Q: What does r2SCAN give for an O atom (bonded to 1 Ga and 3 Zn at 1.96 to 2.08 Å) in low-density a-InGaZnO4 (ρ = 4.75 g/cm³) (defect-free quenched configuration #4) (remark: such values missed their lab check; a learned potential made the glass)?
A: The quadrupole coupling C_Q of ¹⁷O is 1.61 MHz and the field-gradient asymmetry η is 0.72.